Calculated properties

## Cr1 Ni1 O9 P2 Zn1 [Pnma, no. 62]
r²SCAN+U shifted to the HSE06 gap results
static refractive index n(0): 1.88
optical permittivity ε_opt: 3.53
RI at 589 nm: 1.95
birefringence Δn at long wavelengths: 0.153
birefringence value (Δn) at λ = 589 nm: 0.243
direct absorption edge (α = 1 μm⁻¹): 2.75 eV

## BiInO2 [P63/mmc]
HSE06 results
theoretical band gap: 0.00 eV

## Sr-La-Pd compound SrLaPd2 [Amm2, no. 38]
r2SCAN results
La quadrupolar coupling constant CQ (absolute value): 15.9 MHz
maximum lanthanum nuclear quadrupole resonance (NQR) frequency: 3.41 MHz

## Mg-Zn-In compound MgZn4In [F-43m, no. 216]
r2SCAN results
reflectance at 450 nm: 87 %
reflectance at 550 nm: 90 %
reflectance at 633 nm: 91 %
reflectance at 650 nm: 91 %